{"compound": "wurtzite GaN", "space_group": "P6_3mc", "system": "defect pair of substitutional As on the N site and substitutional Mn on the Ga site, charge +1, spin 3/2, about Cs symmetry, nucleus: N with 1 Mn at 1.90 Å and 3 Ga at 1.98 Å, 1.9 Å from the atom with the most spin", "method": "PBEsol on HSE06 geometries", "isotropic ¹⁴N hfcc [MHz]": -2.45, "nitrogen-14 anisotropic hyperfine parameter (A∥ − a)/2 [MHz]": -1.52, "¹⁴N nuclear quadrupole coupling constant [MHz]": 0.73, "∫(ρ↑ − ρ↓) dV over the atom's Voronoi cell [electrons]": 0.008}
{"compound": "wurtzite AlN", "space_group": "P6_3mc", "system": "defect pair of substitutional Ge on the Al site and substitutional Zr on the Al site, charge +1, spin 1/2, about Cs symmetry, nucleus: N with 3 Al at 1.84 to 1.88 Å and 1 Zr at 2.14 Å, 2.14 Å from the atom with the most spin", "method": "PBEsol on HSE06 geometries", "remark": "this charge is never the stable one", "isotropic ¹⁴N hfcc [MHz]": 1.91, "nitrogen-14 anisotropic hyperfine parameter (A∥ − a)/2 [MHz]": 1.92, "¹⁴N nuclear quadrupole coupling constant [MHz]": -0.49, "∫(ρ↑ − ρ↓) dV over the atom's Voronoi cell [electrons]": 0.052}